## CuV5O12 (C2/m)
r²SCAN+U results
total magnetic moment per atom: 0.22 Bohr magnetons per atom